DFT results

crystal; symmetry; case; functional; remark; γ_surf [J/m^2]; measured
ReAlSi; I4mm; (110) surface; r2SCAN; -; 2.36; -
Th2Hf3; Cmcm; (100) surface; r2SCAN; -; 1.05; -
(11-20)-oriented Cu2LiNbS4 surface; No. 144; -; r2SCAN; -; 0.51; -
(112)-oriented NbRe2Ta2 surface; No. 139; -; r2SCAN; -; 3.46; -
(0001)-oriented CsPt3Sc surface; No. 164; -; r2SCAN+rVV10; -; 0.07; -
(11-1)-oriented AgInO6Si2 surface; No. 15; -; r2SCAN; -; 0.93; -
(11-20)-oriented As3Ba5 surface; No. 193; -; r2SCAN+rVV10; -; 0.61; -
(100)-oriented As2Hf2O9 surface; No. 64; -; r2SCAN; -; 0.58; -
(10-11)-oriented 15R-CSi surface; -; -; r2SCAN; may be polar; 3.46; CSi (hexagonal, P63mc): mean surface energy = 3 J/m²
(110)-oriented CLiSc surface; No. 216; -; r2SCAN; -; 1.49; -
(100)-oriented K2Si4Zn surface; No. 115; -; r2SCAN; -; 0.16; -
gadolinite-(Y) (Be2FeO10Si2Y2); -; (011) surface plane; r2SCAN; -; 1.22; -